DFT results

compound, space group, system, functional, average volume per atom [Å^3/atom]
AlCdSbSe, R3m, "biaxial ε∥ = -1%, (0001) plane", CAM-B3LYP, 29